Relaxed structures from a DFT study of VC (Fm-3m); in tension along [111]

They can include metastable forms, forms that only their symmetry keeps from distorting, and reference structures, such as a clean host or a free molecule. Many lattices were held, and may come from another functional.

The crystal (VC), relaxed in r2SCAN with its tensile strain held at 1% and its other strains free:
{"group": "R-3m", "cell": {"a": 2.924, "c": 7.25}, "sites": [["C", "3b", 0, 0, 0.5], ["V", "3a", 0, 0, 0]]}

The crystal (VC), relaxed in r2SCAN with its tensile strain held at 2.5% and its other strains free:
{"group": "R-3m", "cell": {"a": 2.914, "c": 7.358}, "sites": [["C", "3b", 0, 0, 0.5], ["V", "3a", 0, 0, 0]]}

The crystal (VC), relaxed in r2SCAN with its tensile strain held at 5% and its other strains free:
{"group": "R-3m", "cell": {"a": 2.9, "c": 7.538}, "sites": [["C", "3b", 0, 0, 0.5], ["V", "3a", 0, 0, 0]]}

The crystal (VC), relaxed in r2SCAN with its tensile strain held at 7.5% and its other strains free:
{"group": "R-3m", "cell": {"a": 2.887, "c": 7.717}, "sites": [["C", "3b", 0, 0, 0.5], ["V", "3a", 0, 0, 0]]}

The crystal (VC), relaxed in r2SCAN with its tensile strain held at 10% and its other strains free:
{"group": "R-3m", "cell": {"a": 2.874, "c": 7.897}, "sites": [["C", "3b", 0, 0, 0.5], ["V", "3a", 0, 0, 0]]}

The crystal (VC), relaxed in r2SCAN with its tensile strain held at 12.5% and its other strains free:
{"group": "R-3m", "cell": {"a": 2.862, "c": 8.076}, "sites": [["C", "3b", 0, 0, 0.5], ["V", "3a", 0, 0, 0]]}

The crystal (VC), relaxed in r2SCAN with its tensile strain held at 15% and its other strains free:
{"group": "R-3m", "cell": {"a": 2.85, "c": 8.255}, "sites": [["C", "3b", 0, 0, 0.5], ["V", "3a", 0, 0, 0]]}

The crystal (VC), relaxed in r2SCAN with its tensile strain held at 17.5% and its other strains free:
{"group": "R-3m", "cell": {"a": 2.838, "c": 8.435}, "sites": [["C", "3b", 0, 0, 0.5], ["V", "3a", 0, 0, 0]]}

The crystal (VC), relaxed in r2SCAN with its tensile strain held at 20% and its other strains free:
{"group": "R-3m", "cell": {"a": 2.823, "c": 8.614}, "sites": [["C", "3b", 0, 0, 0.5], ["V", "3a", 0, 0, 0]]}

The crystal (VC), relaxed in r2SCAN with its tensile strain held at 22.5% and its other strains free:
{"group": "R-3m", "cell": {"a": 2.804, "c": 8.794}, "sites": [["C", "3b", 0, 0, 0.5], ["V", "3a", 0, 0, 0]]}

The crystal (VC), relaxed in r2SCAN with its tensile strain held at 25% and its other strains free:
{"group": "R-3m", "cell": {"a": 2.784, "c": 8.973}, "sites": [["C", "3b", 0, 0, 0.5], ["V", "3a", 0, 0, 0]]}

The crystal (VC), relaxed in r2SCAN with its tensile strain held at 27.5% and its other strains free:
{"group": "R-3m", "cell": {"a": 2.768, "c": 9.153}, "sites": [["C", "3b", 0, 0, 0.5], ["V", "3a", 0, 0, 0]]}

The crystal (VC), relaxed in r2SCAN with its tensile strain held at 30% and its other strains free:
{"group": "R-3m", "cell": {"a": 2.753, "c": 9.332}, "sites": [["C", "3b", 0, 0, 0.5], ["V", "3a", 0, 0, 0]]}

The crystal (VC), relaxed in r2SCAN with its tensile strain held at 32.5% and its other strains free:
{"group": "R-3m", "cell": {"a": 2.734, "c": 9.512}, "sites": [["C", "3b", 0, 0, 0.5], ["V", "3a", 0, 0, 0]]}

The crystal (VC), relaxed in r2SCAN with its tensile strain held at 37.5% and its other strains free:
{"group": "R-3m", "cell": {"a": 2.69, "c": 9.871}, "sites": [["C", "3b", 0, 0, 0.5], ["V", "3a", 0, 0, 0]]}

The crystal (VC), relaxed in r2SCAN with its tensile strain held at 35% and its other strains free:
{"group": "R-3m", "cell": {"a": 2.712, "c": 9.691}, "sites": [["C", "3b", 0, 0, 0.5], ["V", "3a", 0, 0, 0]]}

The crystal (VC), relaxed in PBEsol with its tensile strain held at 1% and its other strains free:
{"group": "R-3m", "cell": {"a": 2.905, "c": 7.204}, "sites": [["C", "3b", 0, 0, 0.5], ["V", "3a", 0, 0, 0]]}

The crystal (VC), relaxed in PBEsol with its tensile strain held at 2.5% and its other strains free:
{"group": "R-3m", "cell": {"a": 2.895, "c": 7.311}, "sites": [["C", "3b", 0, 0, 0.5], ["V", "3a", 0, 0, 0]]}

The crystal (VC), relaxed in PBEsol with its tensile strain held at 5% and its other strains free:
{"group": "R-3m", "cell": {"a": 2.879, "c": 7.489}, "sites": [["C", "3b", 0, 0, 0.5], ["V", "3a", 0, 0, 0]]}

The crystal (VC), relaxed in PBEsol with its tensile strain held at 7.5% and its other strains free:
{"group": "R-3m", "cell": {"a": 2.865, "c": 7.668}, "sites": [["C", "3b", 0, 0, 0.5], ["V", "3a", 0, 0, 0]]}

The crystal (VC), relaxed in PBEsol with its tensile strain held at 10% and its other strains free:
{"group": "R-3m", "cell": {"a": 2.85, "c": 7.846}, "sites": [["C", "3b", 0, 0, 0.5], ["V", "3a", 0, 0, 0]]}

The crystal (VC), relaxed in PBEsol with its tensile strain held at 12.5% and its other strains free:
{"group": "R-3m", "cell": {"a": 2.837, "c": 8.024}, "sites": [["C", "3b", 0, 0, 0.5], ["V", "3a", 0, 0, 0]]}

The crystal (VC), relaxed in PBEsol with its tensile strain held at 15% and its other strains free:
{"group": "R-3m", "cell": {"a": 2.824, "c": 8.203}, "sites": [["C", "3b", 0, 0, 0.5], ["V", "3a", 0, 0, 0]]}

The crystal (VC), relaxed in PBEsol with its tensile strain held at 17.5% and its other strains free:
{"group": "R-3m", "cell": {"a": 2.809, "c": 8.381}, "sites": [["C", "3b", 0, 0, 0.5], ["V", "3a", 0, 0, 0]]}

The crystal (VC), relaxed in PBEsol with its tensile strain held at 20% and its other strains free:
{"group": "R-3m", "cell": {"a": 2.79, "c": 8.559}, "sites": [["C", "3b", 0, 0, 0.5], ["V", "3a", 0, 0, 0]]}

The crystal (VC), relaxed in PBEsol with its tensile strain held at 22.5% and its other strains free:
{"group": "R-3m", "cell": {"a": 2.768, "c": 8.738}, "sites": [["C", "3b", 0, 0, 0.5], ["V", "3a", 0, 0, 0]]}

The crystal (VC), relaxed in PBEsol with its tensile strain held at 25% and its other strains free:
{"group": "R-3m", "cell": {"a": 2.752, "c": 8.916}, "sites": [["C", "3b", 0, 0, 0.5], ["V", "3a", 0, 0, 0]]}

The crystal (VC), relaxed in PBEsol with its tensile strain held at 27.5% and its other strains free:
{"group": "R-3m", "cell": {"a": 2.737, "c": 9.094}, "sites": [["C", "3b", 0, 0, 0.5], ["V", "3a", 0, 0, 0]]}

The crystal (VC), relaxed in PBEsol with its tensile strain held at 30% and its other strains free:
{"group": "R-3m", "cell": {"a": 2.718, "c": 9.273}, "sites": [["C", "3b", 0, 0, 0.5], ["V", "3a", 0, 0, 0]]}

The crystal (VC), relaxed in PBEsol with its tensile strain held at 32.5% and its other strains free:
{"group": "R-3m", "cell": {"a": 2.698, "c": 9.451}, "sites": [["C", "3b", 0, 0, 0.5], ["V", "3a", 0, 0, 0]]}

The crystal (VC), relaxed in PBEsol with its tensile strain held at 37.5% and its other strains free:
{"group": "R-3m", "cell": {"a": 2.657, "c": 9.807}, "sites": [["C", "3b", 0, 0, 0.5], ["V", "3a", 0, 0, 0]]}

The crystal (VC), relaxed in PBEsol with its tensile strain held at 40% and its other strains free:
{"group": "R-3m", "cell": {"a": 2.626, "c": 9.986}, "sites": [["C", "3b", 0, 0, 0.5], ["V", "3a", 0, 0, 0]]}

The crystal (VC), relaxed in PBEsol with its tensile strain held at 35% and its other strains free:
{"group": "R-3m", "cell": {"a": 2.678, "c": 9.629}, "sites": [["C", "3b", 0, 0, 0.5], ["V", "3a", 0, 0, 0]]}

The crystal (VC), relaxed in RPBE with its tensile strain held at 1% and its other strains free:
{"group": "R-3m", "cell": {"a": 2.948, "c": 7.31}, "sites": [["C", "3b", 0, 0, 0.5], ["V", "3a", 0, 0, 0]]}

The crystal (VC), relaxed in RPBE with its tensile strain held at 2.5% and its other strains free:
{"group": "R-3m", "cell": {"a": 2.938, "c": 7.418}, "sites": [["C", "3b", 0, 0, 0.5], ["V", "3a", 0, 0, 0]]}

The crystal (VC), relaxed in RPBE with its tensile strain held at 5% and its other strains free:
{"group": "R-3m", "cell": {"a": 2.923, "c": 7.599}, "sites": [["C", "3b", 0, 0, 0.5], ["V", "3a", 0, 0, 0]]}

The crystal (VC), relaxed in RPBE with its tensile strain held at 7.5% and its other strains free:
{"group": "R-3m", "cell": {"a": 2.91, "c": 7.78}, "sites": [["C", "3b", 0, 0, 0.5], ["V", "3a", 0, 0, 0]]}

The crystal (VC), relaxed in RPBE with its tensile strain held at 10% and its other strains free:
{"group": "R-3m", "cell": {"a": 2.896, "c": 7.961}, "sites": [["C", "3b", 0, 0, 0.5], ["V", "3a", 0, 0, 0]]}

The crystal (VC), relaxed in RPBE with its tensile strain held at 12.5% and its other strains free:
{"group": "R-3m", "cell": {"a": 2.884, "c": 8.142}, "sites": [["C", "3b", 0, 0, 0.5], ["V", "3a", 0, 0, 0]]}

The crystal (VC), relaxed in RPBE with its tensile strain held at 15% and its other strains free:
{"group": "R-3m", "cell": {"a": 2.871, "c": 8.323}, "sites": [["C", "3b", 0, 0, 0.5], ["V", "3a", 0, 0, 0]]}

The crystal (VC), relaxed in RPBE with its tensile strain held at 17.5% and its other strains free:
{"group": "R-3m", "cell": {"a": 2.858, "c": 8.504}, "sites": [["C", "3b", 0, 0, 0.5], ["V", "3a", 0, 0, 0]]}

The crystal (VC), relaxed in RPBE with its tensile strain held at 20% and its other strains free:
{"group": "R-3m", "cell": {"a": 2.841, "c": 8.685}, "sites": [["C", "3b", 0, 0, 0.5], ["V", "3a", 0, 0, 0]]}

The crystal (VC), relaxed in RPBE with its tensile strain held at 22.5% and its other strains free:
{"group": "R-3m", "cell": {"a": 2.821, "c": 8.866}, "sites": [["C", "3b", 0, 0, 0.5], ["V", "3a", 0, 0, 0]]}

The crystal (VC), relaxed in RPBE with its tensile strain held at 25% and its other strains free:
{"group": "R-3m", "cell": {"a": 2.803, "c": 9.047}, "sites": [["C", "3b", 0, 0, 0.5], ["V", "3a", 0, 0, 0]]}

The crystal (VC), relaxed in RPBE with its tensile strain held at 27.5% and its other strains free:
{"group": "R-3m", "cell": {"a": 2.789, "c": 9.228}, "sites": [["C", "3b", 0, 0, 0.5], ["V", "3a", 0, 0, 0]]}

The crystal (VC), relaxed in RPBE with its tensile strain held at 30% and its other strains free:
{"group": "R-3m", "cell": {"a": 2.774, "c": 9.409}, "sites": [["C", "3b", 0, 0, 0.5], ["V", "3a", 0, 0, 0]]}

The crystal (VC), relaxed in RPBE with its tensile strain held at 32.5% and its other strains free:
{"group": "R-3m", "cell": {"a": 2.755, "c": 9.59}, "sites": [["C", "3b", 0, 0, 0.5], ["V", "3a", 0, 0, 0]]}

The crystal (VC), relaxed in RPBE with its tensile strain held at 37.5% and its other strains free:
{"group": "R-3m", "cell": {"a": 2.716, "c": 9.951}, "sites": [["C", "3b", 0, 0, 0.5], ["V", "3a", 0, 0, 0]]}

The crystal (VC), relaxed in RPBE with its tensile strain held at 40% and its other strains free:
{"group": "R-3m", "cell": {"a": 2.689, "c": 10.132}, "sites": [["C", "3b", 0, 0, 0.5], ["V", "3a", 0, 0, 0]]}

The crystal (VC), relaxed in RPBE with its tensile strain held at 35% and its other strains free:
{"group": "R-3m", "cell": {"a": 2.736, "c": 9.771}, "sites": [["C", "3b", 0, 0, 0.5], ["V", "3a", 0, 0, 0]]}
